HSE06 gives Cu$_2$Pt$_3$ in R$\bar{3}$m (pressure: 4 GPa) (remark: doubtful: the average over energy may be far from the value at the Fermi level itself, and can even change the other way) a N(E) within ~0.2 eV of E$_F$ of 0.468 states/eV per atom.
PBEsol+D3(BJ) gives ordered Ba$_{0.5}$Sr$_{1.5}$Zn in P4mm an E$_{form}$ of -0.11 eV/atom.
LDA gives BaCuBi in P-6m2 a Debye temperature Θ$_D$ from the average sound velocity of 204.0 K.
r²SCAN predicts that AgCaH$_6$Rh in F$\bar{4}$3m (remark: without LO-TO splitting) has a maximum zone-center phonon frequency (no LO-TO splitting) of 1958 1/cm.
r²SCAN gives BiCl$_6$Li in P312 (remark: without LO-TO splitting) a maximum zone-center phonon frequency (no LO-TO splitting) of 270 1/cm.
optB86b-vdW predicts that HgI$_4$Sr$_2$ in R$\bar{3}$m has a calculated direct band gap of 3.483 eV.
BEEF-vdW gives Al$_3$InZn in Cm a N(E) within ~0.4 eV of E$_F$ of 0.403 states/eV per atom.
LDA predicts that S$_6$Sn$_2$Ti in P$\bar{3}$1m (remark: doubtful: it includes the strain energy of another functional's geometry) has an E$_{form}$ of -0.74 eV/atom.
GGA-PBEsol predicts that HfMoP$_3$Ta in R3 has a stiffness matrix element C44 of 195.7 GPa, a Hill-averaged Poisson ratio of 0.232, a longitudinal wave velocity of the polycrystalline aggregate of 6.150 km/s, a transverse acoustic velocity v$_T$ in polycrystalline form of 3.632 km/s and a Debye temperature Θ$_D$ from the average sound velocity of 479.4 K.
PET-OMat-S (machine-learned potential) predicts that SrPb2Bi in P4/mmm (+0.8% biaxial strain in the (110) plane) has a lowest optical phonon frequency at Γ (imaginary shown as negative) of 22.32 1/cm.
HSE06 predicts that BePbSb$_2$ in I$\bar{4}$2d (+1% (100) biaxial strain) has a N(E) within ~0.2 eV of E$_F$ of 0.035 states/eV per atom, a strain-induced change in total energy of 1.401 meV/atom and a direction-averaged in-plane stress σ$_{ip}$ (positive for tension) of 0.773 GPa.
MACE-MPA-0 (machine-learned potential) predicts that ordered Hg$_{0.2}$Zn$_{0.8}$Te in R3m (uniaxial strain ∥ [1$\bar{1}$00]: +3%, transverse dimensions constant) has a strain-induced change in total energy of 5.965 meV/atom and a uniaxial stress (tension positive) of 1.987 GPa.
rVV10 gives RhRu in Pm$\bar{3}$m (in the RhAl lattice) a N(E) within ~0.2 eV of E$_F$ of 2.192 states/eV per atom and an average electron speed at the Fermi level of 2.964 10⁵ m/s.
AFQMC gives cadmium orthosilicate in I4/mmm a cohesive energy E$_c$ of 4.382 eV/atom.
LDA predicts that AlGa$_2$O$_7$P in Cm has an E$_{form}$ of -2.53 eV/atom.
GGA-PBEsol predicts that As$_2$Ga$_5$P$_2$Sb in R3m (+1% (10$\bar{1}$0) biaxial strain) has a calculated bandgap energy of 0.00 eV.
HSE06 gives CoFeRe in P3m1 (remark: doubtful) a lowest optical phonon frequency at Γ (imaginary shown as negative) of -67.98 1/cm.
r²SCAN predicts that AlGeO$_8$Sc$_3$ in Cm has a directionally averaged hole effective mass (harmonic mean) of 2.057 mₑ and a highest Γ-point phonon frequency of the simulation cell of 750.0 1/cm.
AM05 predicts that Al$_4$Ga$_2$P$_3$Sb$_3$ in P$\bar{4}$m2 has an E$_{form}$ of -0.22 eV/atom.
GGA-PBEsol predicts that BVO4 in I41/amd (remark: doubtful) has a low-frequency dielectric constant of 24.9.
TM predicts that Ag$_3$InSb$_2$ in I4/mmm has a calculated bandgap energy of 0.00 eV.
GGA-PBEsol predicts that AgCu$_2$Nb in P4/mmm has an E$_{form}$ of 0.10 eV/atom.
r²SCAN predicts that Ca$_4$MgTe$_5$ in Immm (+2% (001) biaxial strain) has a strain-induced change in total energy of 6.363 meV/atom and a direction-averaged in-plane stress σ$_{ip}$ (positive for tension) of 1.586 GPa.
rVV10 predicts that CdF$_4$N$_4$Zn in C2/m (remark: doubtful: the cell isn't fully relaxed) has a B$_0$ of 24 GPa.